Calculations on P42/nmc-phase HfO2 whose cation sites are 18.8% Fe and whose O sites are 4.69% vacant, the vacancies compensating the dopant (0 GPa, Hf26Fe6O61 quasirandom supercell, single configuration) with r²SCAN+rVV10 (remark: this method missed its lab check; the tetragonal cell is distorted, and is tetragonal only on average) yield an average low-frequency dielectric constant at constant strain of 29.0, a smallest eigenvalue of the static εr tensor at zero strain change of 22.4, an ε2^S (static, ε1^S ≤ ε2^S ≤ ε3^S, principal values) of 29.3 and a largest principal static dielectric constant at fixed strain of 35.3.
Calculations on SiMe3Cl adsorbed on hydroxylated monoclinic HfO2(-111), with 2.3 terminal OH and 2.3 bridging OH per nm² (coverage 0.76 per nm², intact) with r²SCAN+rVV10 (remark: at best metastable, as a reacted form is lower in r2SCAN+rVV10) yield a surface distortion energy of 0.11 eV, a molecular deformation energy on adsorption of 0.06 eV, an adsorbate-surface interaction energy E_int at the adsorbed geometry of -1.02 eV and a nonlocal dispersion contribution to the adsorption energy of -0.41 eV.
Calculations on the reaction SiCl2CH3* → CH3* + SiCl2* on Si-terminated C54-TiSi2(111) with RPBE//rev-vdW-DF2 yield an Ea from the adsorbed reactant of 0.80 eV.
Calculations on a Zn atom (neighbours O at 1.94, 2.04 and 2.06 Å; nearest metal Ga at 2.88 Å; 1.97 Å from the defect) at an O vacancy (charge +1; the missing O was bonded to 1 In, 1 Ga and 2 Zn; nearest metals Ga at 1.9 Å, Zn at 2.0 Å, Zn at 2.3 Å, In at 2.5 Å and Zn at 3.0 Å) in a-InGaZnO4 cooled at a rate of 3 × 10¹² K/s with LAK on r²SCAN geometries (remark: not checked against measurements; a learned potential made the glass; the isotropic part lacks core polarization; this form is never the stable one in HSE06) yield a zinc-67 isotropic hyperfine constant of 128 MHz, a ⁶⁷Zn hyperfine principal value (smallest in magnitude) of 120 MHz, a ⁶⁷Zn hyperfine principal value (intermediate in magnitude) of 122 MHz and a zinc-67 principal hyperfine parameter A of largest magnitude of 142 MHz.